Calculated properties

AuSO4 in Pbca by HSE06 → calculated band gap 3.1 eV
Na3ZnH5 in I4/mcm by r2SCAN → mean Bader charge (Na) 0.86 e, mean Bader charge (Zn) 0.54 e, mean Bader charge (H) -0.62 e
InSnVBr6 in P312 by r2SCAN+U+rVV10 → mean Bader charge (In) 0.81 e, mean Bader charge (Sn) 1.35 e, mean Bader charge (V) 1.43 e, mean Bader charge (Br) -0.60 e
Cu2NiGe in I4/mmm by r2SCAN → mean Bader charge (Cu) 0.04 e, mean Bader charge (Ni) -0.12 e, mean Bader charge (Ge) 0.04 e